Simulation summary

PBEsol on r2SCAN+rVV10 geometries run on perovskite BaTiO3 supercell of 8 formula units with 1 Ti replaced by Al and another 1 by Ta, minimum-energy configuration among those sampled, fully optimized, Cm symmetry, a ≤ b ≤ c in pseudocubic notation (remark: not checked against measurements) finished: average BEC of O along a = -2.99 e, mean Born charge of oxygen in the b direction = -2.99 e, ⟨Z*cc⟩ of O = -2.92 e
PBEsol on r2SCAN+rVV10 geometries run on RP-structured Ba3Sn2O7, zero-stress I4/mmm geometry, axes as in the high-symmetry RP parent cell, a ≤ b (remark: not checked against measurements) finished: average BEC of O along a = -2.41 e, mean Born charge of oxygen in the b direction = -2.41 e, ⟨Z*cc⟩ of O = -2.36 e
PBEsol on r2SCAN+rVV10 geometries run on SmAlO3 perovskite, space group Pnma, zero stress, pseudocubic axes with a ≤ b ≤ c (remark: not checked against measurements) finished: average BEC of O along a = -2.30 e, mean Born charge of oxygen in the b direction = -2.38 e, ⟨Z*cc⟩ of O = -2.38 e
PBEsol on r2SCAN+rVV10 geometries run on rutile-phase TiO2 containing 2 Ga in place of Ti and 1 vacant O site per 12 formula units, lowest arrangement found, stress-free, space group Pmm2, the ideal rutile cell's axes a ≤ b (remark: not checked against measurements) finished: average BEC of O along a = -2.80 e, mean Born charge of oxygen in the b direction = -2.80 e, ⟨Z*cc⟩ of O = -3.43 e
PBEsol on r2SCAN+rVV10 geometries run on PbTiO3 perovskite, (001) layer biaxially strained by -2%, P4mm space group, pseudocubic a axis no longer than b (remark: not checked against measurements) finished: average BEC of O along a = -3.30 e, mean Born charge of oxygen in the b direction = -3.30 e, ⟨Z*cc⟩ of O = -2.93 e
PBEsol on r2SCAN+rVV10 geometries run on anatase-phase TiO2 in which tellurium replaces 2 of the titanium atoms in 8 formula units, stress-free P-1 structure, one SQS configuration, indexed on the ideal anatase cell with a ≤ b (remark: not checked against measurements) finished: average BEC of O along a = -2.62 e, mean Born charge of oxygen in the b direction = -2.87 e, ⟨Z*cc⟩ of O = -2.91 e
PBEsol on r2SCAN+rVV10 geometries run on rutile-type TiO2 with 3 Si substituted for Ti per 8 formula units, one quasi-random cell, stress-free, space group P-1, the ideal rutile cell's axes a ≤ b (remark: not checked against measurements; functionals give different space groups) finished: average BEC of O along a = -2.49 e, mean Born charge of oxygen in the b direction = -2.47 e, ⟨Z*cc⟩ of O = -2.99 e
PBEsol on r2SCAN+rVV10 geometries run on anatase TiO2 supercell of 16 formula units with 1 Ga substituting for Ti and 1 Cl for O, lowest in energy of the arrangements tried, cell shape and volume relaxed, space group P1, parent anatase cell axes with a ≤ b (remark: not checked against measurements) finished: average BEC of O along a = -3.21 e, mean Born charge of oxygen in the b direction = -3.08 e, ⟨Z*cc⟩ of O = -2.77 e, average BEC of Cl along a = -0.41 e, mean Born charge of chlorine in the b direction = -1.83 e, ⟨Z*cc⟩ of Cl = -1.15 e